Within GGA-PBE, MnNiO₆Te (P312) is found to have a calculated smallest direct gap of 1.11 eV. KS₂Sb (C2/c) was studied in r²SCAN, where its formation energy equals -0.9 eV/atom.